Computed values

| formula | space group | method | computed E_gap [eV] |
|---|---|---|---|
| NaLiOsCl6 | P-31c | HSE06 | 1.6 |